DFT results

Sn8PtCo in C222 was studied in N12, where its N(E) within ~0.4 eV of EF equals 0.446 states/eV per atom.
Within vdW-DF2, the point defect Nb_V in NiPtRuV in Pmmm (1/8 substitution) is found to have a N(E) within ~0.4 eV of EF of 0.966 states/eV per atom.
The point defect Va_V (q = 0) in CrMoV2 in Fm-3m (simulation box of 32 atoms) was studied in HSE12s, where its N(E) within ~0.4 eV of EF equals 0.702 states/eV per atom.
Within LAK, Pd5ScSb in P4/mmm is found to have a N(E) within ~0.4 eV of EF of 0.232 states/eV per atom.
Within DFT (PBEsol), the point defect V_Ge (q = 0) in PdTiGe in P-6m2 (simulation box of 36 atoms) is found to have a N(E) within ~0.4 eV of EF of 0.707 states/eV per atom.
A neutral Ge interstitial in Ca5Ge3 in I4/mcm (32-atom cell) was studied in r2SCAN meta-GGA (remark: doubtful: the average over energy may be far from the value at the Fermi level itself, and can even change the other way), where its N(E) within ~0.4 eV of EF equals 0.324 states/eV per atom.
SnTaS4 in P21/m was studied in r2SCAN+rVV10, where its N(E) within ~0.4 eV of EF equals 0.250 states/eV per atom.
Pd7MgAs2Te2 in I4/mmm was studied in HSE06 hybrid DFT, where its N(E) within ~0.4 eV of EF equals 0.324 states/eV per atom.
Within r2SCAN+rVV10, Ti3As in I-4 is found to have a N(E) within ~0.4 eV of EF of 0.785 states/eV per atom.
Within DFT (PBEsol), Pt3Nb5O in P63/mcm is found to have a N(E) within ~0.4 eV of EF of 0.732 states/eV per atom.
Within DFT (PBEsol), the point defect Hf_Ti in GaTi3Zr3Sb2 in P-62m (doped with 11.1% hafnium) is found to have a N(E) within ~0.4 eV of EF of 0.583 states/eV per atom.
Within DFT-LDA, the point defect Va_Br (q = 0) in VMnRbBr6 in P312 (simulation box of 27 atoms) is found to have a N(E) within ~0.4 eV of EF of 0.465 states/eV per atom, a degree of spin polarisation around EF of 99.93 %, a net magnetic moment of the simulation cell (spin only) of 22 Bohr magnetons and a largest on-site spin moment of 4.564 Bohr magnetons.
The point defect V_Al (q = 0) in AlZnBaSi2 in I-4m2 (simulation box of 25 atoms) was studied in DFT (PBEsol), where its N(E) within ~0.4 eV of EF equals 0.341 states/eV per atom.
The point defect V_Al (q = 0) (4-fold site) in Al3CuPt4Sr2 in P-4m2 (simulation box of 30 atoms) was studied in r2SCAN meta-GGA, where its N(E) within ~0.4 eV of EF equals 0.384 states/eV per atom.
The point defect Pt_B (q = 0) in Pt3CaB in P-6m2 (simulation box of 30 atoms) was studied in HSE06 hybrid DFT, where its N(E) within ~0.4 eV of EF equals 0.239 states/eV per atom.
Within HSE06 hybrid DFT, the point defect Mg_Ag in AgPt3 in P-6m2 (1/9 substitution) is found to have a N(E) within ~0.4 eV of EF of 0.674 states/eV per atom.